Calculations on Sc on Hf's site next to Ta on Hf's site in monoclinic HfO2 [P21/c] (charge +1, spin 1/2, about C1 symmetry, nucleus: Sc with 7 O at 2.05 to 2.31 Å, part of the defect, 2.19 Å from the atom with the most spin) with DD-PBE0 on HSE06 geometries yield a Voronoi spin population of the atom of -0.010 electrons.